DFT results

## Sc27WIn6Al20 (Pm-3m)
DFT-PBEsol results
magnetic moment per atom: 0.0 μB per atom

## Fe3Co2Rh (P-3m1)
r2SCAN+rVV10 results
magnetic moment per atom: 2.3 μB per atom

## Ni2ZrO5 (Cmcm)
r2SCAN+U results
magnetic moment per atom: 0.2 μB per atom

## Sr2Ge2Si (Cmcm)
DFT-r2SCAN results
magnetic moment per atom: 0.0 μB per atom

## Au2IrWSe6 (P1)
r2SCAN+rVV10 results
magnetic moment per atom: 0.0 μB per atom

## TaNb4Fe4As4 (I4/m)
DFT-r2SCAN results
magnetic moment per atom: 0.0 μB per atom

## Cu2BeSiTe4 (I-42m)
r2SCAN+rVV10 results
magnetic moment per atom: 0.0 μB per atom

## Cu3ZrO4 (P21/c)
DFT-r2SCAN results
magnetic moment per atom: 0.0 μB per atom

## Ru4C (Cmmm)
DFT-r2SCAN results
magnetic moment per atom: 0.0 μB per atom

## GeTaO4 (C2/m)
DFT-r2SCAN results
magnetic moment per atom: 0.0 μB per atom

## Ag2HfVO5 (P4/nmm)
r2SCAN+U results
magnetic moment per atom: 0.0 μB per atom

## Zr3MoN5 (Pmc21)
DFT-r2SCAN results
magnetic moment per atom: 0.0 μB per atom

## Y2WN4 (Pnma)
DFT-r2SCAN results
magnetic moment per atom: 0.0 μB per atom

## RhV2O5 (P1)
r2SCAN+U results
remark: the magnetic order is undecided
magnetic moment per atom: 0.4 μB per atom

## TcTe2O6 (I4cm)
DFT-HSE06 results
magnetic moment per atom: 0.0 μB per atom

## AlNbO3 (R-3)
DFT-r2SCAN results
remark: the magnetic order is undecided
magnetic moment per atom: 0.0 μB per atom

## BaFe2O3(OH)2·9H2O (P-1)
r2SCAN+rVV10 results
magnetic moment per atom: 0.0 μB per atom

## CoNi5 (P-62m)
DFT-r2SCAN results
magnetic moment per atom: 0.9 μB per atom

## Fe4Co8Al3P (P4/mmm)
DFT-r2SCAN results
magnetic moment per atom: 1.4 μB per atom

## AuGaSiO5 (Cmcm)
DFT-r2SCAN results
magnetic moment per atom: 0.0 μB per atom

## Na2Mg6(CO3)7 (P-62c)
DFT-HSE06 results
magnetic moment per atom: 0.0 μB per atom

## MnFe2IrO6 (R32)
r2SCAN+U results
magnetic moment per atom: 0.0 μB per atom

## MnNb3S6 (P3m1)
r2SCAN+rVV10 results
magnetic moment per atom: 0.1 μB per atom

## Pt2SiS4 (R-3m)
r2SCAN+rVV10 results
magnetic moment per atom: 0.0 μB per atom

## PtHfTeSe6 (P3m1)
DFT-r2SCAN results
magnetic moment per atom: 0.0 μB per atom

## FeReF7 (P21)
r2SCAN+U+rVV10 results
magnetic moment per atom: 0.0 μB per atom

## Sc2MoO5 (P21/c)
DFT-r2SCAN results
magnetic moment per atom: 0.0 μB per atom

## Ba3V4Ag3 (P-1)
DFT-r2SCAN results
magnetic moment per atom: 0.0 μB per atom

## NbF (Pmmn)
DFT-r2SCAN results
remark: the magnetic order is undecided
magnetic moment per atom: 0.1 μB per atom

## HgBH3Te (I-4)
r2SCAN+rVV10 results
magnetic moment per atom: 0.0 μB per atom

## ScZr2NbFe8 (P3m1)
r2SCAN+rVV10 results
magnetic moment per atom: 1.2 μB per atom

## Li8LuScTi4Te13 (P3m1)
DFT-r2SCAN results
remark: the magnetic order is undecided
magnetic moment per atom: 0.1 μB per atom